Compound; Theory; Remark; 0 K thermochemical threshold energy [eV]
the gas-phase dissociative ionization e⁻ + AlBr3(CO) → AlBr3⁺ + CO + 2 e⁻; ωB97M-V//ωB97X-D3(BJ); not checked against measurements; 10.87